Crystal, Functional, Zirconium-chlorine distance in the activated complex (bond being broken) [Å], Length of the forming Cl-H bond in the transition state [Å], TS imaginary mode frequency with a frozen slab (absolute value) [cm⁻¹], net charge on the adsorbate at the saddle point (Bader partitioning) [e], ΔE_ZPE‡ for the forward reaction [eV]
reaction ZrCl2* + H* → ZrCl* + HCl* on Si-terminated ZrSi2(021) (axes c < a < b), rev-vdW-DF2, 3.50, 1.31, 25, 0.77, -0.01